Simulation summary

With optB86b-vdW, we obtain for YNiHgGe2 [I-4m2] an average DOS within approximately ±0.2 eV of the Fermi level of 0.276 states/eV per atom.